Simulation summary

[rev-vdW-DF2] O in place of one Pd atom in the top plane of the Pd(100) surface, O relaxes off the site (remark: this method missed its lab check on pure metals): substitution energy (O taken from gaseous H2O minus H2, Pd returned to solid Pd) = 1.45 eV, segregation energy (from the like site 3.9 Å deep, negative if this site is favored) = -1.87 eV